* silicon disulfide in #14: r²SCAN+rVV10 rms vibrational amplitude of silicon along a single axis at T = 0 K 0.052 angstrom, rms vibrational amplitude of sulfur along a single axis at T = 0 K 0.058 angstrom